Calculated properties

We ran DFT-r2SCAN on Nb5Cu4Si4(0 0 1) surface in I4/m (Nb5Cu4Si4 termination above Nb5Cu4Si4) and found that its specific surface energy is 2.63 J/m2.
When the (100) surface of Sr2SiO3Cl2 in I4/m (ending in half a plane of Sr4O4Cl2 over Si) is calculated with DFT-r2SCAN, the specific surface energy is 0.67 J/m2.
When the (110) surface of Ca2BiFeO6 in C2/m (ending in half a plane of Bi over O) is calculated with r2SCAN+U, the specific surface energy is 1.09 J/m2.
We ran DFT-r2SCAN on Hf5Ge3(0001) surface in P6_3/mcm (a half layer of Hf termination above Hf3Ge3) and found that its specific surface energy is 1.89 J/m2.
We ran r2SCAN+rVV10 on NbBS(0001) surface in R-3m (S termination above Nb) and found that its specific surface energy is 0.21 J/m2.
We ran r2SCAN+rVV10 on TlNdP2S7(1 0 0) surface in P2_1/c (Tl termination above 2 S) and found that its specific surface energy is 0.23 J/m2.
We ran r2SCAN+rVV10 on the (10-1) surface of Au3F8 in P21/c (ending in F over AuF2, F and Au) and found that its specific surface energy is 0.35 J/m2.
When Cu2AlS3(0 1 0) surface in Imm2 (CuS termination above AlS) is calculated with DFT-r2SCAN, the specific surface energy is 0.43 J/m2.
We ran r2SCAN+rVV10 on Sc6Bi5Te(1 3 1) surface in C2/m (Sc6Bi5Te termination above Sc6Bi5Te) and found that its specific surface energy is 0.63 J/m2.
When MgTiZn2(1 1 1) surface in P4/mmm (MgTiZn2 termination above MgTiZn2) is calculated with DFT-r2SCAN, the specific surface energy is 1.37 J/m2.
When the (101) surface of Zr4CN in Imma (ending in half a plane of C over 4 Zr) is calculated with DFT-r2SCAN, the specific surface energy is 2.19 J/m2.
We ran r2SCAN+rVV10 on ordered BaSe0.8S0.2(0 1 0) surface in Immm (Ba5Se4S termination above Ba5Se4S) and found that its specific surface energy is 0.44 J/m2.